Formula & Space group & Case & Theory & Strain component in the direction normal to (001) [%] \\
\hline
Nb2VRh & P4/mmm & biaxially strained by +4.5% in the (001) plane & r2SCAN & -4.018 \\
HfPt2Au & I4/mmm & biaxially strained by +1% in the (001) plane & r2SCAN & -1.064 \\
ordered Sn0.25Ge0.75 & P-4m2 & biaxially strained by -0.5% in the (001) plane & r2SCAN & 0.373 \\
Mg2YSi2 & P4/mmm & biaxially strained by -1.6% in the (001) plane & r2SCAN & 0.535 \\
In4N2PAs & I-4 & biaxially strained by +3% in the (001) plane & r2SCAN & -4.060 \\
chalcopyrite AgAlS2 & - & biaxially strained by -1.2% in the (001) plane & r2SCAN & 1.740 \\
YInAl2N4 & I-4 & biaxially strained by +4.5% in the (001) plane & r2SCAN & -8.777 \\
Rb2VF4 & I4/mmm & +1% biaxial strain in the (001) plane & HSE06 & -0.567 \\
MgCdSi2P4 & I-4 & +2.4% biaxial strain in the (001) plane & HSE06 & -3.244 \\
In2GeTe & I-42d & biaxially strained by -0.8% in the (001) plane & r2SCAN & 0.837 \\
CaAgZnSi2 & I-4m2 & biaxially strained by +1.5% in the (001) plane & r2SCAN & -0.898 \\
CaIrSn & P4/nmm & biaxially strained by +1.5% in the (001) plane & r2SCAN & -1.022 \\
In4SbPBi2 & I-4 & biaxially strained by +1% in the (001) plane & r2SCAN & -1.111 \\
MgZnS2 & P-4m2 & -1% biaxial strain in the (001) plane & r2SCAN & 1.280 \\
Sc2InAlN4 & P4mm & +2.25% biaxial strain in the (001) plane & HSE06 & -1.647 \\
InAlP2 & I-42d & +3% biaxial strain in the (001) plane & HSE06 & -3.177 \\
V4GaGe & P4/mmm & biaxially strained by +2% in the (001) plane & r2SCAN & -1.442 \\
Ti3Au & P4/mmm & +2% biaxial strain in the (001) plane & r2SCAN & -3.479 \\
AgCuZnGeTe4 & I-4 & biaxially strained by +1.5% in the (001) plane & r2SCAN & -1.878 \\
HfPtPdCu & I-4m2 & biaxially strained by +1.6% in the (001) plane & r2SCAN & -1.733 \\
Pd4Se & P-42_1c & biaxially strained by -2% in the (001) plane & r2SCAN & 3.195 \\
GaAs & P4_2/mnm & biaxially strained by +1.2% in the (001) plane & HSE06 & -0.603 \\
Cs2MoOF5 & I4mm & biaxially strained by -2.4% in the (001) plane & HSE06 & 2.547 \\
PoGa2S4 & I4/m & +1.2% biaxial strain in the (001) plane & r2SCAN & -0.217 \\
ordered MgS0.8Te0.2 & I-4m2 & biaxially strained by +2% in the (001) plane & r2SCAN & -3.184 \\
MgCd2HgSe4 & I-42m & -1.2% biaxial strain in the (001) plane & HSE06 & 1.629 \\
Mg2AgAlSe4 & I-42m & biaxially strained by +2.4% in the (001) plane & r2SCAN & -3.631 \\
tetragonal YNbO4 & I4_1/a & biaxially strained by +0.8% in the (001) plane & r2SCAN & -0.508 \\
Rb2CaCl2I2 & I4/mmm & biaxially strained by -1% in the (001) plane & r2SCAN & 0.416 \\
scheelite-type HfGeO4 & - & biaxially strained by -1.2% in the (001) plane & r2SCAN & 1.047 \\
Ba2HfS2Se2 & I4/mmm & +1.2% biaxial strain in the (001) plane & HSE06 & -0.635 \\
MgAlIn2 & I-4m2 & biaxially strained by -3% in the (001) plane & r2SCAN & 4.936 \\